Simulation summary

With Stillinger-Weber (force field), we obtain for Zn3SSe2 (space group I-4m2) a bulk modulus B<sub>0</sub> of 76 GPa. With MACE-MPA-0 (machine-learned potential), we obtain for HfSnGeSiS<sub>8</sub> (space group P2) a bulk modulus B<sub>0</sub> of 30 GPa. Calculations on LuIn<sub>3</sub> (space group Pm-3m) with PBEsol yield a bulk modulus B<sub>0</sub> of 65 GPa. Calculations on SnSi<sub>11</sub> (space group P3m1) with SevenNet-l3i5 (machine-learned potential) yield a bulk modulus B<sub>0</sub> of 81 GPa. Calculations on In4Ga2P5As (space group Pm) with PET-OMAD-S (machine-learned potential) yield a bulk modulus B<sub>0</sub> of 66 GPa. As measured, Tc (hcp, P63/mmc) has a bulk modulus of 281 GPa (polycrystal, 298 K). Calculations on face-centered cubic technetium with PW91 yield a bulk modulus B<sub>0</sub> of 294 GPa. Calculations on NbSnS4 (space group P-3m1) with r2SCAN+rVV10 yield a bulk modulus B<sub>0</sub> of 41 GPa. With PET-OMat-S+D3(BJ) (machine-learned potential), we obtain for HfSSe (space group P3m1) a bulk modulus B<sub>0</sub> of 41 GPa. With SevenNet-0+D3(BJ) (machine-learned potential), we obtain for ordered ZnS<sub>0.5</sub>Se<sub>0.25</sub>Te<sub>0.25</sub> (space group P3m1) a bulk modulus B<sub>0</sub> of 66 GPa. Calculations on MgCd2ZnS4 (space group R3m) with PBEsol yield a bulk modulus B<sub>0</sub> of 63 GPa. Experiment gives TlI (Cmcm) a bulk modulus of 17.1 GPa. Calculations on cubic thallium iodide with PBE yield a bulk modulus B<sub>0</sub> of 17 GPa. With WC, we obtain for ordered Al<sub>0.5</sub>Ga<sub>0.5</sub>BAs<sub>2</sub> (space group P-42m) a bulk modulus B<sub>0</sub> of 97 GPa.